C40 NbSi2 (0001) surface, thickness t = 4.4 Å / vdW-DF-C09 (remark: doubtful: it includes the strain energy of another functional's geometry) / surface formation energy 2.58 J/m2
NiAl4 (001) surface in I4/m, thickness t = 5.8 Å / GGA-PBE / surface formation energy 1.00 J/m2
hexagonal MoP (11-20) surface, thickness t = 8.0 Å / GGA-PBEsol / surface formation energy 2.74 J/m2
Ga2S3 (100) surface in Imm2, thickness t = 7.3 Å / MACE-MPA-0 (machine-learned potential) / surface formation energy 0.30 J/m2
ordered Sn0.5Ge0.5Te (010) surface in Cm, thickness t = 4.3 Å / PET-OMat-S (machine-learned potential) / surface formation energy 0.16 J/m2
hexagonal GdH3O3 (0001) surface, thickness t = 5.4 Å / CHGNet 0.3.0 (machine-learned potential) / surface formation energy 0.50 J/m2
Mg3Au (0001) surface in P6_3/mmc, thickness t = 12.9 Å / EAM (force field) / surface formation energy 0.36 J/m2
SrCu2Sb2 in P4/nmm, (100) surface, 6.8 Å film / GGA-PBEsol / surface formation energy 0.70 J/m2